DFT results

We ran transition-state theory on HSE06-D3(BJ)//r2SCAN+rVV10 on trichloro(cyclopentadienyl)hafnium adsorbed on a full inhibitor layer of acetylacetone (enol) (bound by Hacac + OH* → C5H7O2* + H2O; 3.3 per nm²) on OH-terminated amorphous HfO2 (6.7 OH nm⁻²) (1.19 nm² slab cell, gas phase at 10 Pa) (remark: not checked against measurements; one patch of a glass that a learned potential made; with estimated vibrations) and found that its lg θeq for molecular adsorption at 250 °C, with no reactions considered is -7.9. When bis(ethylcyclopentadienyl)ruthenium adsorbed on a full inhibitor layer of (dimethylamino)dimethyl(3,3,3-trifluoropropyl)silane (bound by SiMe2(C2H4CF3)(NMe2) + H* → SiC5H10F3* + C2H7N; 2.1 per nm²) on amorphous SiO2 with 4.1 OH per nm² (1.45 nm² cell, gas at 10 Pa) is calculated with transition-state theory on rev-vdW-DF2//r2SCAN+rVV10 (remark: not checked against measurements; one patch of a glass that a learned potential made; the slab has a lower form; with estimated vibrations), the lg θeq for molecular adsorption at 250 °C, with no reactions considered is -8.7. We ran transition-state theory on rev-vdW-DF2//r2SCAN+rVV10 on tricarbonyl(1,3-cyclohexadiene)ruthenium adsorbed on a full inhibitor layer of trimethoxy(propyl)silane (bound by Si(nPr)(OMe)3 → SiC5H13O2* + CH3O*; 1.7 per nm²), less one molecule per cell, on bare TiN(100) (1.78 nm² cell, gas at 10 Pa) (remark: not checked against measurements; with estimated vibrations) and found that its lg θeq for molecular adsorption at 250 °C, with no reactions considered is -9.3. When MoCl5 adsorbed on a full inhibitor layer of imidazole (bound by imidazole → C3H3N2* + ½ H2; 6.1 per nm²) on W(110) (clean surface) (1.48 nm² slab cell, gas phase at 10 Pa) is calculated with transition-state theory on r2SCAN+rVV10 (remark: not checked against measurements; each molecule is taken to wait as the bound ion; the adsorbed precursor is ionized, so this holds only at about one per cell; with estimated vibrations), the lg θeq for molecular adsorption at 400 °C, with no reactions considered is 0.0. When bis(cyclopentadienyl)cobalt adsorbed on a full inhibitor layer of acetic acid (bound by AcOH → C2H3O2* + ½ H2; 7.6 per nm²) on Ru(0001) (clean surface) (1.57 nm² slab cell, gas phase at 10 Pa) is calculated with transition-state theory on optB88-vdW//r2SCAN+rVV10 (remark: not checked against measurements; with estimated vibrations), the lg θeq for molecular adsorption at 250 °C, with no reactions considered is -9.0. We ran transition-state theory on r2SCAN+rVV10 on bis(ethylcyclopentadienyl)ruthenium adsorbed on a full inhibitor layer of octylphosphonic acid (bound by OctPO3H2 → PC8H18O3* + ½ H2; 5.4 per nm²), less one molecule per cell, on bare Cu(111) (1.48 nm² cell, gas at 10 Pa) (remark: not checked against measurements; the reference layer relaxed to a lower form; with estimated vibrations) and found that its lg θeq for molecular adsorption at 250 °C, with no reactions considered is -10.3.